When CdAg<sub>2</sub>SiSe<sub>4</sub> (I-42m) (-1% uniaxial strain parallel to [001]) is calculated with HSE06 hybrid DFT, the computed energy band gap is 1.35 eV.
We ran r2SCAN+rVV10 on Zn<sub>2</sub>Ni<sub>3</sub>Mo (P4/mmm) and found that its ΔH<sub>f</sub> is -0.17 eV atom⁻¹.
When AgZn<sub>4</sub>Y (F-43m) is calculated with vdW-DF3-opt1, the computed energy band gap is 0.00 eV.
We ran DFT (PBEsol) on Mn<sub>4</sub>Ce<sub>4</sub>SiGe<sub>3</sub> (I4mm) (remark: without LO-TO splitting) and found that its highest Γ-point phonon frequency is 357 cm^-1.